Calculated properties

DFT-PBEsol gives Ta2SnO6 (space group C2/c) (-1.5% biaxial strain in the (010) plane) an orientationally averaged effective hole mass (harmonic average) of 0.977 m0, a ΔE vs. the undeformed cell of 3.589 meV atom⁻¹ and a mean in-plane stress σ∥ (positive = tensile) of -2.985 GPa.